DFT results

1. Ba8Sb (space group No. 139): r²SCAN states at the Fermi level per eV per atom of its element (Ba 5d) 0.70, states at the Fermi level per eV per atom of its element (Sb 5s) 0.015, states at the Fermi level per eV per atom of its element (Sb 5p) 0.085
2. TiW (space group No. 139): r²SCAN states at the Fermi level per eV per atom of its element (Ti 3d) 1.37, states at the Fermi level per eV per atom of its element (W 5d) 0.87
3. La2PdGa2 (space group No. 12): r²SCAN states at the Fermi level per eV per atom of its element (La 5d) 0.66, states at the Fermi level per eV per atom of its element (La 4f) 0.092, states at the Fermi level per eV per atom of its element (Pd 4d) 0.19, states at the Fermi level per eV per atom of its element (Ga 4s) 0.025, states at the Fermi level per eV per atom of its element (Ga 4p) 0.63
4. NiAu2Sn4 (space group No. 166): r²SCAN states at the Fermi level per eV per atom of its element (Ni 3d) 0.68, states at the Fermi level per eV per atom of its element (Au 5d) 0.13, states at the Fermi level per eV per atom of its element (Sn 5s) 0.11, states at the Fermi level per eV per atom of its element (Sn 5p) 0.38
5. rock-salt EuS (space group Fm-3m): r2SCAN+rVV10 states at the Fermi level per eV per atom of its element (Eu 5d) 0.085, states at the Fermi level per eV per atom of its element (Eu 4f) 0.63, states at the Fermi level per eV per atom of its element (S 3p) 0.043
6. Y4Cu2AuZn (space group R-3m): r²SCAN states at the Fermi level per eV per atom of its element (Y 4d) 0.77, states at the Fermi level per eV per atom of its element (Cu 3d) 0.097, states at the Fermi level per eV per atom of its element (Au 5d) 0.069, states at the Fermi level per eV per atom of its element (Zn 3d) 0.013
7. Sc2SiSe (space group No. 166): r²SCAN states at the Fermi level per eV per atom of its element (Sc 3d) 0.21, states at the Fermi level per eV per atom of its element (Si 3p) 0.18, states at the Fermi level per eV per atom of its element (Se 4p) 0.047
8. La4Ni3Ir (space group No. 25): r²SCAN states at the Fermi level per eV per atom of its element (La 5d) 0.78, states at the Fermi level per eV per atom of its element (La 4f) 0.073, states at the Fermi level per eV per atom of its element (Ni 3d) 0.29, states at the Fermi level per eV per atom of its element (Ir 5d) 0.23
9. HfZrPt6 (space group P63/mmc): r²SCAN states at the Fermi level per eV per atom of its element (Hf 5d) 0.050, states at the Fermi level per eV per atom of its element (Zr 4d) 0.072, states at the Fermi level per eV per atom of its element (Pt 5d) 0.064
10. MgInGa (space group No. 189): r²SCAN states at the Fermi level per eV per atom of its element (In 5s) 0.10, states at the Fermi level per eV per atom of its element (In 5p) 0.26, states at the Fermi level per eV per atom of its element (Ga 4s) 0.050, states at the Fermi level per eV per atom of its element (Ga 4p) 0.49
11. NbNiRu (space group Amm2): r²SCAN states at the Fermi level per eV per atom of its element (Nb 4d) 0.50, states at the Fermi level per eV per atom of its element (Ni 3d) 0.59, states at the Fermi level per eV per atom of its element (Ru 4d) 0.52
12. NbRhPdPt (space group No. 119): r²SCAN states at the Fermi level per eV per atom of its element (Nb 4d) 0.73, states at the Fermi level per eV per atom of its element (Rh 4d) 0.66, states at the Fermi level per eV per atom of its element (Pd 4d) 0.45, states at the Fermi level per eV per atom of its element (Pt 5d) 0.37